{"compound": "SmCrO₃", "space_group": "Imma, orthorhombic", "method": "PBE", "remark": "4f moments left out", "magnetic moment [μB per atom]": 0.0}
{"compound": "Mo₂ReO₆", "space_group": "P4₂/mnm, tetragonal", "system": "no spin", "method": "r²SCAN", "mass density [g/cc]": 8.09, "energy of cohesion [eV per atom]": 5.86, "DOS at the Fermi level [per eV per atom]": 0.259}
{"compound": "BaMg₁₅Se₁₆", "space_group": "I4̄3m, cubic", "method": "r²SCAN", "formation energy [eV per atom]": -1.5}
{"compound": "WBe2C2", "space_group": "P63/mmc", "method": "r2SCAN+rVV10", "magnetic moment [μB per atom]": 0.0}
{"compound": "KVMoO₆", "space_group": "P1̄, triclinic", "method": "HSE06", "calculated band gap E_g [eV]": 4.3}
{"compound": "V3C2", "space_group": "R-3m", "method": "r²SCAN", "volume per atom [Å³/atom]": 10}
{"compound": "LiInS₂", "space_group": "Cm, monoclinic", "method": "r²SCAN", "electronic part of the relative permittivity at the r²SCAN level": 4.67}
{"compound": "CeRuB₂", "space_group": "Pnma, orthorhombic", "method": "r²SCAN", "formation energy [eV per atom]": -0.6}